Computed values

r2SCAN run on AlIn₄N₃Sb₂ [Cm] finished: near-Fermi-level density of states (DOS, window half-width ≈ 0.2 eV) = 0.137 states/eV per atom
HSE06 run on FePd₃Pt₃ [Cm], on the lattice of FeCo3Pd3 finished: near-Fermi-level density of states (DOS, window half-width ≈ 0.2 eV) = 0.503 states/eV per atom, electron spin polarization in an energy window around EF = -40.65 %, largest local magnetic moment (spin contribution) = 3.557 μB
r2SCAN run on Co₂MnRh₅ [I4/mmm] finished: near-Fermi-level density of states (DOS, window half-width ≈ 0.2 eV) = 1.008 states/eV per atom, electron spin polarization in an energy window around EF = 0.60 %, largest local magnetic moment (spin contribution) = 3.920 μB
r2SCAN-L run on BaPRu₂Sb [I4mm] finished: near-Fermi-level density of states (DOS, window half-width ≈ 0.2 eV) = 0.430 states/eV per atom
r2SCAN run on Co₄Cu₃ [I4/mmm], on the lattice of Co4Pd3 finished: near-Fermi-level density of states (DOS, window half-width ≈ 0.2 eV) = 0.641 states/eV per atom, electron spin polarization in an energy window around EF = -60.84 %, largest local magnetic moment (spin contribution) = 1.888 μB
AM05 run on NbPd₄Ti [C2/m], on the lattice of TiVPd4 finished: near-Fermi-level density of states (DOS, window half-width ≈ 0.2 eV) = 0.722 states/eV per atom
r2SCAN run on SnTi₂ [P6₃/mmc], +3% uniaxial strain along [11-20] finished: near-Fermi-level density of states (DOS, window half-width ≈ 0.2 eV) = 0.520 states/eV per atom, strain energy = 8.896 meV per atom, uniaxial stress (tension positive) = 5.146 GPa
rSCAN run on hexagonal tungsten carbide [P6̄m2] finished: near-Fermi-level density of states (DOS, window half-width ≈ 0.2 eV) = 0.133 states/eV per atom, ΔE (vs. P4/nmm phase) = -450.1 meV per atom
r2SCAN run on fcc ruthenium, +1% biaxial strain in the (111) plane finished: near-Fermi-level density of states (DOS, window half-width ≈ 0.2 eV) = 1.059 states/eV per atom, Fermi-surface average of vF = 6.958 10⁵ m/s, strain energy = 5.942 meV per atom, mean in-plane normal stress in the tension-positive convention = 6.922 GPa
HSE06 run on ZrGe₂ (zirconium digermanide) [P6₂22] finished: near-Fermi-level density of states (DOS, window half-width ≈ 0.2 eV) = 0.315 states/eV per atom
r2SCAN run on CoGa₃Ge₂Sc₃ [P6̄2m], +0.75% uniaxial strain along [1-100] finished: near-Fermi-level density of states (DOS, window half-width ≈ 0.2 eV) = 0.288 states/eV per atom, strain energy = 0.463 meV per atom, uniaxial stress (tension positive) = 1.182 GPa
LDA run on C₄Hf₂VW [C2/m] finished: near-Fermi-level density of states (DOS, window half-width ≈ 0.2 eV) = 0.374 states/eV per atom
OFR2 run on Cr₃Ge₂V₃ [R32], +1.6% biaxial strain in the (0001) plane, other dimensions held finished: near-Fermi-level density of states (DOS, window half-width ≈ 0.2 eV) = 0.530 states/eV per atom
WC run on MgMn₂SeTe₂ [Immm] (remark: not the ground state) finished: near-Fermi-level density of states (DOS, window half-width ≈ 0.2 eV) = 0.339 states/eV per atom, electron spin polarization in an energy window around EF = -18.30 %, largest local magnetic moment (spin contribution) = 4.502 μB
HSE12s+SOC run on InLuZr₄ [Cmmm] finished: near-Fermi-level density of states (DOS, window half-width ≈ 0.2 eV) = 0.715 states/eV per atom
HSE06 run on AsLa₄SnTe₂ [P2/m] finished: near-Fermi-level density of states (DOS, window half-width ≈ 0.2 eV) = 0.294 states/eV per atom